Computed values

At the evGW0@r2SCAN level, ZrPtS4 (P2/m) (-0.5% uniaxial strain parallel to [001]) shows a computed minimum direct band gap of 1.956 eV. According to vdW-DF3-opt1, LiCdCl3 (Cmc2_1) has a computed minimum direct band gap of 3.110 eV.